Task: estimate the GGA-PBEsol result for GeZr2C3 [P3m1].
Answer: volume per atom 14.8 Å³ per atom

Q: What does PET-MAD-S 1.6 (machine-learned potential) give for Cu2RhW [P4/mmm]?
A: The volume per atom is 13.4 Å³ per atom.

Q: What does r²SCAN give for AlGa7N4P4 [P3m1]?
A: The cell parameter a is 3.513 Å, the c-axis lattice parameter is 23.11 Å, the ρ is 4.673 g/cm³ and the ⟨dNN⟩ is 2.081 Å.

Q: What does PET-OMat-S (machine-learned potential) give for Mg2SeTe [R3m] (-3.6% biaxial strain in the (0001) plane, other dimensions held)?
A: The lowest q = 0 optical phonon frequency ν_opt (minus sign if imaginary) is 34.79 cm-1.

Task: estimate the HSE12s result for La2Rh2Ag [P2/m] (-1.2% biaxial strain in the (001) plane).
Answer: computed VBM–CBM gap 0.00 eV

Q: What does PET-OMat-S (machine-learned potential) give for PdMoTi2 [Fm-3m]?
A: The ΔEf is -0.38 eV per atom.

Task: estimate the GGA-PBEsol result for BeMgGeSiAs4 [I-4].
Answer: single-crystal elastic constant C13 51.47 GPa, single-crystal elastic constant C33 104.2 GPa, single-crystal elastic constant C44 46.10 GPa, ν_VRH 0.275, polycrystalline longitudinal sound velocity 5.262 km/s and transverse elastic wave velocity in the polycrystal 2.932 km/s

Q: What does LAK give for InGaAl3Sb5 [Imm2] (remark: doubtful: it includes the strain energy of another functional's geometry)?
A: The ΔEf is -0.25 eV per atom.

Q: What does AM05 give for Ni2Pt4ZrHf [I4/mmm]?
A: The ΔEf is -0.92 eV per atom.

Task: estimate the r²SCAN result for δ′-Ti2N [I41/amd] (+2% biaxial strain in the (001) plane, other dimensions held).
Answer: lowest q = 0 optical phonon frequency ν_opt (minus sign if imaginary) 210.8 cm-1

Q: What does r²SCAN give for Al4Pd2Au [Cmmm]?
A: The e-ph coupling constant is 0.433 and the conduction-electron mean free path at room temperature is 12.81 nm.

Task: estimate the r²SCAN result for CaZrIr2 [P4/mmm] (-3% biaxial strain in the (001) plane).
Answer: cell parameter a 3.143 Å, c-axis lattice parameter 7.370 Å, ρ 11.76 g/cm³, ⟨dNN⟩ 2.821 Å, smallest first-neighbour distance of calcium 3.035 Å and largest Ca–ligand distance in the first coordination shell 3.685 Å

Q: What does M06-SX give for Sr2ZnAsBi [P2_1/m] (on the lattice of Sr2ZnPBi)?
A: The computed VBM–CBM gap is 0.74 eV.

Q: What does DFT-LDA give for ZrTiSe6 [Pm]?
A: The ΔEf is -0.98 eV per atom.

Task: estimate the r²SCAN result for TiN [R3m].
Answer: density of electronic states g(E) within roughly 0.2 eV on either side of the Fermi level 0.188 states/eV per atom, mean Fermi velocity ⟨vF⟩ 2.669 10⁵ m/s, direction-averaged ωp 1.756 eV, ħω_p,ab 1.852 eV, c-axis unscreened plasma energy 1.547 eV and directionally averaged resistivity–mean free path product 43.01 10⁻¹⁶ Ω m²
In experiments on TiN (Fm-3m), the plasma energy is 7 eV.

Task: estimate the r²SCAN result for VCr2 [I4/mmm].
Answer: single-crystal elastic constant C13 146.7 GPa, single-crystal elastic constant C33 459.2 GPa, single-crystal elastic constant C44 78.35 GPa, ν_VRH 0.318, polycrystalline longitudinal sound velocity 7.386 km/s and transverse elastic wave velocity in the polycrystal 3.817 km/s

Task: estimate the GGA-PBEsol result for InAuZr [F-43m] (-2.25% biaxial strain in the (111) plane).
Answer: strain-induced change in total energy 16.61 meV/atom and average of the two in-plane principal stresses (tension taken as positive) -5.441 GPa

Task: estimate the r2SCAN+D3(BJ) result for GaAgP2Se5S [P1].
Answer: electron band mass 0.24 mₑ

Task: estimate the GGA-PBEsol result for rock-salt zinc monoxide [Fm-3m].
Answer: ν_VRH 0.335, polycrystalline longitudinal sound velocity 6.354 km/s, transverse elastic wave velocity in the polycrystal 3.164 km/s and Debye temperature from elastic wave velocities 494.6 K
In experiments on ZnO (P63mc), the Poisson's ratio is 0.35, the longitudinal speed of sound is 6.4 km/s (300 K) and the transverse speed of sound is 2.72 km/s. In experiments on ZnO (wurtzite, P63mc), the Debye temperature is 416 K (calorimetric, low-temperature limit).

Task: estimate the HSE result for Cu2Pt3Ni3Co4 [I4/mmm].
Answer: computed VBM–CBM gap 0.00 eV

Q: What does GGA-PBEsol give for MoSi2-type AlAu2?
A: The lowest q = 0 optical phonon frequency ν_opt (minus sign if imaginary) is 91.96 cm-1.

Q: What does MACE-MPA-0 (machine-learned potential) give for K2TeSe3 [Cc]?
A: The volume per atom is 36.5 Å³ per atom.

Q: What does r2SCAN+D3(BJ) give for SrNa2GeI6 [R3] (on the lattice of Na2SrSnI6)?
A: The computed Eg (direct) is 3.337 eV.

Task: estimate the BLYP result for AlNbO4 [F-43m].
Answer: electron band mass 2.53 mₑ